Calculated properties

The (100) surface plane of Co1 Ga1 Mo1 (I4mm) (11.0 Å slab) was studied in DFT-HSE06, where its net moment equals 0.66 μB/atom.

Within DFT-r2SCAN, Eu1 S2 (Immm) is found to have a net moment of 2.00 μB/atom.